{"compound": "rhombohedral TiHfCN", "space_group": "R3m", "system": "neutral carbon-site vacancy (VC), 28-atom cell, μi = μi(pure element)", "method": "DFT (PBEsol)", "formation enthalpy [eV]": 1.31}
{"compound": "W3MoSe8", "space_group": "P-6m2", "system": "neutral Se vacancy (site 3 of 4), 36-atom cell, from the pure elements", "method": "SevenNet-l3i5 (machine-learned potential)", "remark": "doubtful: it includes the strain energy of another functional's geometry", "formation enthalpy [eV]": 2.36}
{"compound": "3C-SiC", "space_group": "F-43m", "system": "neutral C-on-Si antisite, 54-atom cell, Si-rich", "method": "SevenNet-0 (machine-learned potential)", "formation enthalpy [eV]": 4.35}
{"compound": "rhombohedral ScAl2InO6", "space_group": "R3", "system": "neutral aluminum-site vacancy (VAl) (site 1 of 2), 40-atom cell, μi = μi(pure element)", "method": "RPBE", "remark": "doubtful: it includes the strain energy of another functional's geometry", "formation enthalpy [eV]": 11.83}
{"compound": "orthorhombic TaW3Se8", "space_group": "Pmm2", "system": "neutral selenium-site vacancy (VSe) (site 3 of 4), 24-atom cell, μi = μi(pure element)", "method": "PET-OMAD-S (machine-learned potential)", "remark": "doubtful: it includes the strain energy of another functional's geometry", "formation enthalpy [eV]": 3.33}
{"compound": "rhombohedral IGZO", "space_group": "R3m", "system": "neutral gallium on the zinc site (GaZn), 28-atom cell, μi = μi(pure element)", "method": "SevenNet-l3i5 (machine-learned potential)", "formation enthalpy [eV]": -0.39}
{"compound": "monoclinic MgZn3O4", "space_group": "Pm", "system": "neutral lithium interstitial defect (Li(i)), 32-atom cell, μi = μi(pure element)", "method": "PBE+D3(BJ)", "remark": "doubtful: it includes the strain energy of another functional's geometry", "formation enthalpy [eV]": 0.04}
{"compound": "hexagonal InGaS2", "space_group": "P-6m2", "system": "neutral gallium-site vacancy (VGa), 32-atom cell, μi = μi(pure element)", "method": "DFT (LDA)", "remark": "doubtful: it includes the strain energy of another functional's geometry", "formation enthalpy [eV]": 3.10}
{"compound": "rhombohedral Ge3Si7", "space_group": "R3m", "system": "neutral copper interstitial defect (Cu(i)), 30-site supercell, μ_Si at the Si-rich limit", "method": "DFT (PBEsol)", "remark": "doubtful: it includes the strain energy of another functional's geometry", "formation enthalpy [eV]": 1.25}
{"compound": "monoclinic barium titanate", "space_group": "Pm", "system": "neutral hydrogen interstitial defect (H(i)), 30-atom cell, μi = μi(pure element)", "method": "SCAN", "remark": "doubtful: it includes the strain energy of another functional's geometry", "formation enthalpy [eV]": 1.18}
{"compound": "tetragonal Ti3CN2", "space_group": "I4/mmm", "system": "neutral titanium-site vacancy (VTi) (next to 4 C and 2 N), 30-atom cell, μi = μi(pure element)", "method": "DFT (PBEsol)", "formation enthalpy [eV]": 6.39}
{"compound": "trigonal Ga2Al2N3As", "space_group": "P3m1", "system": "neutral gallium on the arsenic site (GaAs), 32-atom cell, μi = μi(pure element)", "method": "DFT (PBE)", "formation enthalpy [eV]": -0.57}
{"compound": "trigonal Zn6S2Se3Te", "space_group": "P3m1", "system": "neutral zinc-site vacancy (VZn) (site 5 of 6), 36-atom cell, μi = μi(pure element)", "method": "PET-OMAD-S (machine-learned potential)", "formation enthalpy [eV]": 1.54}
{"compound": "monoclinic Hf4TiN5", "space_group": "C2/m", "system": "neutral hafnium-site vacancy (VHf) (site 2 of 2), 30-atom cell, μi = μi(pure element)", "method": "PET-OMat-S (machine-learned potential)", "formation enthalpy [eV]": 2.05}
{"compound": "trigonal Mo2S2SeTe", "space_group": "P3m1", "system": "neutral molybdenum-site vacancy (VMo) (site 4 of 4), 36-atom cell, μi = μi(pure element)", "method": "DFT (LDA)", "remark": "doubtful: it includes the strain energy of another functional's geometry", "formation enthalpy [eV]": 5.50}
{"compound": "sulvanite-type copper vanadium selenide", "system": "neutral selenium self-interstitial (Se(i)), 32-atom cell, μi = μi(pure element)", "method": "DFT (r2SCAN)", "formation enthalpy [eV]": 2.18}